Simulation summary

compound & space group & case & theory & E$_{ads}$(F) from HSE06+D4 [eV] \\
\hline
magnesium hafnate (MgHfO$_{3}$) & R-3, no. 148 & (0001)-oriented surface, slab: large & the study of adsorption in HSE06+D4 (starting from r²SCAN's structures) & 2.055 \\
Ba$_{3}$Hf$_{2}$O$_{7}$ & I4/mmm, no. 139 & (001)-oriented surface & the study of adsorption in HSE06+D4 (starting from r²SCAN's structures) & 0.893 \\